Simulation summary

compound; theory; remark; result
Nb5B6 (010) [Cmmm]/LaSF (001) [P4/nmm] junction; r²SCAN+rVV10; -; "shortest interfacial contact distance 2.46 Å; interface dipole (ID) -0.40 eV"
In0.125Al0.1875Ga0.6875N/GaN, coherently strained to (0001)-oriented GaN; HSE06 + spin-orbit coupling; -; "conduction band step from In0.125Al0.1875Ga0.6875N to GaN 0.161 eV; calculated band gap Eg of In0.125Al0.1875Ga0.6875N 2.942 eV; calculated band gap Eg of GaN 3.223 eV"
crystalline Cr on top of a-ZrO2; r²SCAN; "a learned potential made the glass; this method failed its lab check"; WF_eff 3.868 eV
Ga0.9375Al0.0625As/In0.1875Ga0.8125As0.75P0.25, coherently strained to (110)-oriented GaAs; HSE06 + spin-orbit coupling; -; "conduction band step from Ga0.9375Al0.0625As to In0.1875Ga0.8125As0.75P0.25 -0.064 eV; valence band step from In0.1875Ga0.8125As0.75P0.25 to Ga0.9375Al0.0625As 0.017 eV; calculated band gap Eg of Ga0.9375Al0.0625As 1.377 eV; calculated band gap Eg of In0.1875Ga0.8125As0.75P0.25 1.330 eV"
TiAl (101) in contact with Si-terminated W5Si3 (110); r²SCAN+rVV10; this method failed its lab check; "ideal work of separation 3.50 J/m^2; work of adhesion Wad (at most 2γ_metal) 3.50 J/m^2; angle of contact 45 °"
InN (11-20) [P6_3mc]/Ba2ZnSb2 (110) [Ibam] heterojunction; r²SCAN+rVV10 with HSE06 band edges; -; "valence band step from Ba2ZnSb2 to InN -1.33 eV; conduction band step from Ba2ZnSb2 to InN -1.26 eV"
ScGe/3C-SiC (110); r²SCAN; -; interface energy 1.78 J/m^2
Ir(111) on WO3(010) (monoclinic tungsten trioxide structure); r²SCAN+rVV10; this method failed a lab check: a work of adhesion's change between two substrates; "ideal work of separation 0.72 J/m^2; work of adhesion Wad (at most 2γ_metal) 0.72 J/m^2; angle of contact 139 °"
P21/c La2Si2O7(001) on Pnnm FeAs2(010); r²SCAN+rVV10 with HSE06 band edges; -; "valence band step from FeAs2 to La2Si2O7 -2.87 eV; conduction band step from FeAs2 to La2Si2O7 2.75 eV"
crystalline Pd3Mo on top of a-Al2O3; r²SCAN; "a learned potential made the glass; this method failed its lab check"; WF_eff 4.897 eV
R-3m KLuS2(10-14) on R3m MoS2(0001); r²SCAN+rVV10 with HSE06 band edges; -; "valence band step from MoS2 to KLuS2 0.32 eV; conduction band step from MoS2 to KLuS2 2.19 eV"
Pm-3m ZrRh3(100) on P63/mmc C(0001); r²SCAN+rVV10; -; "ideal work of separation 1.23 J/m^2; shortest interfacial contact distance 2.21 Å; work function difference (ZrRh3 minus C) 0.26 eV"